{"formula": "Ge dangling bond back-bonded to three Ge atoms near the GeO2/Ge(001) interface", "case": "0.8 Å into the Ge from interface 1", "xc": "HISS", "remark": "one site in one model; shallow levels aren't counted", "stable charge state at the Ge VBM [e]": 0.00, "stable charge state at the Ge CBM [e]": -1}